DFT results

At the DFT (r2SCAN) level, a hydroxyl's H at interstitial H (charge -1; with two electrons trapped on metals) in amorphous indium gallium zinc oxide with an atomic ratio of In:Ga:Zn = 3:2:1 (remark: such values missed their lab check, which had only other elements; a learned potential made the glass; most sites may ionize in a larger cell; some sites aren't minima in HSE06; some sites include a lasting rearrangement of the glass; most sites are probably less stable than at charge +1) shows an average absolute quadrupolar coupling constant C_Q of H-2, 3 sites with its O bonded to 3 In of 0.257 MHz, an unsigned quadrupolar coupling C_Q of the ²H nucleus, average of the 6 sites where its oxygen atom has bonds to 1 In and 1 Ga of 0.250 MHz and a size of the quadrupole coupling C_Q of ²H (mean over the 3 sites where its O is bonded to 1 In, 1 Ga and 1 Zn) of 0.244 MHz.
At the r²SCAN molecular dynamics level, the recoil ejection of N from the surface of initially clean Cu(111) with 13.7 N atoms added per nm² (PKA: outermost N with 4 N–Cu bonds to the surface, E_PKA = 6.271 eV, direction: outward normal, cell: 0.66 nm², temperature: 0 K, one trajectory) (remark: may be off, as the trajectory didn't conserve energy well) shows a height of the N atom above its initial position at 5.93 fs of 0.54 Å, a height of the N atom above its initial position at 12.76 fs of 1.07 Å, a height of the N atom above its initial position at 20.07 fs of 1.50 Å, a height of the N atom above its initial position at 32.52 fs of 2.01 Å, a height of the N atom above its initial position at 48.82 fs of 2.50 Å and a height of the N atom above its initial position at 71.28 fs of 3.04 Å.
According to hybrid DFT (HSE06), interstitial carbon complexed with aluminum on a lattice site in diamond (C) (charge -2, spin 1/2, about Cs symmetry, nucleus: C with 3 C at 1.40 to 1.43 Å and 1 Al at 1.80 Å, 1.4 Å from the atom with the most spin) has a carbon-13 contact hyperfine coupling of -26.5 MHz, an anisotropic ¹³C HFC A_aniso (A∥ = A_iso + 2A_aniso) of -1.50 MHz, a Voronoi spin population of the atom of -0.001 electrons, a l = 0 projected spin population in the atom's PAW sphere of -0.004 electrons and a site-projected net spin of p character (PAW sphere) of -0.017 electrons.
According to DFT (r2SCAN), substitutional titanium on the silicon site complexed with substitutional magnesium on the silicon site in 4H-SiC (4H polytype, charge 0, C1 symmetry, local vibrational mode: the 4th highest of 4, mostly of atoms other than the defect's Mg, in a phonon gap) (remark: the ground state's spin is unsure) has a maximum kinetic energy distribution (KED) fraction among the 3 carbon atoms 2.12 Å from the defect's magnesium of 0.43, a fraction of the mode's kinetic energy on a C atom 2.12 Å from the defect's Mg atom (2nd largest fraction among 3 such atoms) of 0.07, a kinetic energy distribution (KED) fraction for one silicon atom in the vicinity of the defect of 0.07, a KE(defect Mg)/KE(mode) of 0.02 and a fraction of the mode's kinetic energy on a C atom 2.12 Å from the defect's Mg atom (3rd largest fraction among 3 such atoms) of 0.02.
According to rev-vdW-DF2//r²SCAN+rVV10, the reaction O(surface) + Br2(g) → 2 Br(surface) + 1/2 O2(g) on Br-substituted a-Al2O3 (initially bare, 2.7 O nm⁻² replaced, 2 Br for each) (lateral cell area of 1.11 nm²) (remark: not checked against measurements; a rebuilt layer, which a real surface needn't reach; one patch of a glass that a learned potential made) has an average ΔE of reaction over the coverage range from zero to the present coverage of 0.26 eV.
At the rev-vdW-DF2 level, the reaction NiCp(NO)* → Ni(Cp)* + NO* on Al/Ni-terminated NiAl(110) precovered with 10.7 H per nm² (simulation cell of 0.94 nm² in the surface plane) (remark: this method missed its lab check on clean surfaces' barriers; the layer rearranges into a higher form than its reference, and a lower one may exist; the barrier may be too high, as the path starts above the reactants' lowest state) shows an energy barrier for the surface reaction from the adsorbed initial state of 0.95 eV.
According to r²SCAN on HSE06 geometries, substitutional scandium on the zirconium site complexed with substitutional gallium on the zirconium site in monoclinic ZrO2 (charge -1, spin 1/2, about C1 symmetry, nucleus: Zr with 7 O at 2.05 to 2.27 Å, 3.68 Å from the atom with the most spin) (remark: this charge is never the stable one) has an e²qQ/h (⁹¹Zr) of -24.3 MHz and a Voronoi spin population of the atom of -0.002 electrons.
At the HSE06 ΔSCF level, an O atom (bonded to 1 Si at 1.58 Å and 1 Hf at 2.07 Å with an angle of 97°; 4.7 Å from the defect's centre; 0.5 Å into the amorphous SiO2 from the interface) at an O vacancy (charge -2; 3.0 Å into the orthorhombic Hf0.5Zr0.5O2 from the interface) in a stack of orthorhombic Hf0.5Zr0.5O2(100) on amorphous SiO2 (remark: atoms' shifts narrowly missed their lab check; one small model of the interface; the alloy is an ordered stand-in) shows an O 1s core-level shift relative to the same atom in the defect-free structure of -0.33 eV.
At the DFT (r2SCAN) level, a Zn atom (bonded to 4 O; 3.45 Å from the defect) at interstitial H (charge -1; as a hydroxyl; nearest metals Zn at 2.6 Å, In at 2.6 Å, In at 2.9 Å, In at 2.9 Å and In at 3.0 Å) in amorphous In-Ga-Zn oxide (In:Ga:Zn = 2:1:2) (remark: such values missed their lab check; a learned potential made the glass; it may ionize in a larger cell; metals trap two of the electrons, and in HSE06 such forms are almost never as stable as charge +1) shows an electric quadrupole interaction constant C_Q(⁶⁷Zn) of 22.6 MHz and an electric field gradient asymmetry parameter of 0.71.
According to harmonic transition-state theory on optB88-vdW//rev-vdW-DF2, the reaction Ru(dmbd)(CO)3* → Ru(dmbd)(CO)2* + CO* on Ru(10-15) precovered with 5.9 NH per nm² (1.69 nm² cell, dmbd: 2,3-dimethylbutadiene) (remark: the same calculation in rev-vdW-DF2 missed its lab check on clean surfaces' barriers; the layer rearranges into a higher form than its reference, and a lower one may exist; an adsorbed state may be short-lived; the barrier may be far too high, as the path may not begin at the reactant's lowest pose; the search may have missed a lower arrangement of the layer; the barrier may be far too high, as the top wasn't joined to the reactant; no saddle, as the path falls straight to the products; may be too fast, as any rise to the separated fragments isn't counted) has a log₁₀ of the forward rate constant k_f (s⁻¹) at 200 °C of 7.6, a log₁₀ of the forward rate constant k_f (s⁻¹) at 300 °C of 8.6 and a log₁₀ of the forward rate constant k_f (s⁻¹) at 400 °C of 9.4.
At the HISS level, Zn on In's site next to interstitial H in bixbyite In2O3 [Ia-3] (on the In site with 6 O neighbours at a mean 2.19 Å, net spin 1 μB at charge +1 and 0 μB at charge 0, in a metastable form at charge 0) (remark: the carrier changes its orbital on the way; the host also self-traps holes; such barriers missed their lab check, and real ones can be far lower) shows a Marcus barrier for hole capture in charge state 0 of 0.01 eV.
According to r²SCAN+rVV10//rev-vdW-DF2, the decomposition of SiH4* to SiH3* + H* over silicon-terminated NiSi2(111) with preadsorbed nickel (15.6 atoms/nm²) (simulation cell of 1.15 nm² in the surface plane) (remark: the same calculation in rev-vdW-DF2 missed its lab check on clean surfaces' barriers) has an energy barrier for the surface reaction from the adsorbed initial state of 0.19 eV, an E_a of the reverse step, with the products adsorbed apart as the reference of 0.42 eV and a transition-state energy referenced to the vapor-phase reactant of -1.82 eV.